{"compound": "TaF5 on a distorted clean cubic TaN(100) surface", "system": "coverage 0.65 per nm², intact", "method": "rev-vdW-DF2", "remark": "distant slab atoms move, so it may depend on the cell's size; the thin slab distorts; the surface is metastable, as it has a lower form", "shortest bond from adsorbate Ta to surface N [Å]": 2.11}